First-principles data

According to rVV10, Sc2CF2 MXene [P-3m1, #164] (constrained to the In2CF2 lattice) has a lowest optical phonon at the zone centre (negative if imaginary) of 117.4 cm⁻¹.

According to DFT-PBEsol, Hf4AuGeC2 [P-6m2, #187] has a lowest optical phonon at the zone centre (negative if imaginary) of 45.95 cm⁻¹, a resistivity from phonons at 300 K (in the basal plane) of 23.11 μΩ cm, a resistivity from phonons at 300 K (along c) of 99.76 μΩ cm, an electron-phonon coupling constant λ of 0.374 and an electrons' mean free path at 300 K of 6.440 nm.